First-principles data

Q: What does DD-PBE0 on HSE06 geometries give for the point defect V_Mg in B1 MgO (charge +2, spin 2, about D4h symmetry, nucleus: Mg with 6 O at 2.00 to 2.25 Å, 2.25 Å from the atom with the most spin, mean of 4 alike) (remark: HSE06, which gave the structure, may spread the hole too far; the isotropic part lacks core polarization)?
A: The isotropic ²⁵Mg hyperfine coupling a is 1.36 MHz and the axial ²⁵Mg hyperfine coupling b (A∥ = a + 2b) is -0.23 MHz.